Computed values

r2SCAN run on Sn4S5 (I4/m, No. 87) finished: modulus of rigidity = 21 GPa, Young's modulus (Y) = 55 GPa
r2SCAN, quasi-harmonic to first order run on calcium ferrite-type CaAl2O4 (Pnma, No. 62) finished: axial thermal expansivity (1/c)(dc/dT) at 300 K from the r2SCAN meta-GGA = 7.6 ppm/°C; vs measured: CaAl2O4 (P21/c): linear thermal expansion coefficient = 6.5 10⁻⁶/K (273 to 1073 K)
r2SCAN run on KZnAs (P63/mmc, No. 194) finished: mass per unit volume = 3.79 g/cc, E_hull (compound itself excluded from the hull) = -103 meV/atom, crystal binding energy relative to isolated atoms = 2.34 eV atom⁻¹
HSE06 run on MgCd2O3 (Imm2, No. 44) finished: computed minimum direct energy gap = 1.93 eV
r2SCAN run on Y3C2 (P-3m1) finished: r2SCAN logarithmically averaged phonon energy ħω_log = 23.7 meV, electron–phonon coupling constant times mean square phonon energy in r2SCAN = 190 meV²
HSE06 run on LiNbO3-type MgSnO3 finished: formation enthalpy = -2.13 eV atom⁻¹
r2SCAN run on Tb5GeSi2 (I4/mcm, No. 140) (remark: 4f moments left out; the magnetic order is undecided) finished: net magnetic moment μ = 0.17 μB/atom
r2SCAN run on HfIrGe (Pnma, No. 62), non-spin-polarized finished: formation enthalpy = -0.90 eV atom⁻¹
HSE06 run on Hf(CN2)2 (Pbcn, No. 60) finished: computed band-gap energy = 4.11 eV
r2SCAN+rVV10 run on Cd4TeSeS2 (I-42m, No. 121) finished: mass per unit volume = 5.33 g/cc, E_hull (compound itself excluded from the hull) = 24 meV/atom, crystal binding energy relative to isolated atoms = 2.76 eV atom⁻¹
r2SCAN run on V2OsC (P63/mmc, No. 194) finished: bulk modulus B = 305 GPa
r2SCAN run on Ni3B (011) (Pnma, No. 62), non-spin-polarized finished: E_vac − EF = 4.80 eV
r2SCAN+U run on CaMn2O4 (Pbcm) finished: bulk modulus B = 127 GPa
r2SCAN run on Ti8O13 (40-3) (C2/m, No. 12) finished: specific surface energy = 1.11 J/m²
r2SCANh run on Y4NiMn3O12 (P-1) finished: computed band-gap energy = 1.26 eV
r2SCAN+rVV10 run on KHS3 (P21), (100) surface (remark: perhaps lowered by a distortion) finished: specific surface energy = 0.25 J/m²
r2SCAN run on Ba6N3H2Br (C2/m) finished: mean atomic volume = 26.5 Å³/atom
r2SCAN run on SnVO4 (Cmmm, No. 65) (remark: the magnetic order is undecided) finished: net magnetic moment μ = 0.17 μB/atom
G0W0@HSE06 run on LiAlTe2 (I-42d, No. 122) finished: minimum direct G0W0 band gap (HSE06 starting point) = 3.89 eV, Eg^dir − Eg (HSE06+G0W0) = 0.00 eV
HSEsol run on cubic BAs (F-43m) finished: net magnetic moment μ = 0.00 μB/atom
HSE06 run on GaV3O8 (Cm, No. 8) finished: computed minimum direct energy gap = 2.24 eV, mass per unit volume = 4.28 g/cc, E_hull (compound itself excluded from the hull) = 30 meV/atom
r2SCAN run on Ca3Ga3N5 (P-1) finished: computed band-gap energy = 2.24 eV
r2SCAN+rVV10 run on CoNb4S8 (0001) (P63/mmc, No. 194) finished: E_vac − EF = 5.03 eV
r2SCAN run on Ti2Pd3 (Cmcm), (100) surface finished: specific surface energy = 1.97 J/m²